Simulation summary

| compound | system | functional | m(Mg) within the atomic spheres at t = 33.73 fs [μ_B] | m(Mg) within the atomic spheres at t = 40.17 fs [μ_B] | m(Mg) within the atomic spheres at t = 48.38 fs [μ_B] | m(Mg) within the atomic spheres at t = 55.83 fs [μ_B] | m(Mg) within the atomic spheres at t = 66.33 fs [μ_B] | m(Mg) within the atomic spheres at t = 75.33 fs [μ_B] |
|---|---|---|---|---|---|---|---|---|
| hydroxylated MgO(111), with 13.1 bridging OH per nm² | recoil ejection of Mg from the surface, kick along the outward normal to the Mg atom, which has 6 Mg-O bonds to the surface and lies 2.02 Å below the highest atom, 0.91 nm² cell at 0 K, one trajectory after a recoil of 22.13 eV | r2SCAN molecular dynamics | 0.15 | 0.17 | 0.12 | 0.11 | 0.09 | 0.06 |